## WC-type vanadium nitride
anisotropic Eliashberg theory in r²SCAN results
r2SCAN superconducting critical temperature from the anisotropic Eliashberg equations with any spin–orbit coupling (SOC) correction applied: 0.0 K

## Mg2ZnTe3 [Cc], gap: HSE06, wavelength: 440, thickness: 500
r²SCAN with independent particles and HSE06's gap, where absorption reaches 1 per μm results
absorption onset (α = 1 μm⁻¹): 2.89 eV